First-principles data

Fm3̄m PbS (100) with an I4/mmm Ba₂HfS₄ (001) overlayer by r2SCAN+rVV10 -> ideal work of separation 0.49 J/m², minimum interfacial distance 2.79 Å, interface dipole (ID) -0.78 eV
Ir (111)/B-type pentoxide-type Ta₂O₅ (111) by r2SCAN+rVV10 (remark: this method failed a lab check: a work of adhesion's change between two substrates) -> ideal work of separation 1.32 J/m², work of adhesion (lesser of the work of separation and twice the metal surface energy) 1.32 J/m², contact angle 123 °
Cd (0001)/B-terminated aluminium diboride-type HfB₂ (0001) by r2SCAN+rVV10 -> ideal work of separation 2.20 J/m², work of adhesion (lesser of the work of separation and twice the metal surface energy) 0.92 J/m², contact angle 0 °, film–substrate separation 2.32 Å
Fm-3m La(111) on P63/mmc WS2(0001) by r2SCAN+rVV10 (remark: this method failed a lab check: work of separation) -> ideal work of separation 1.20 J/m²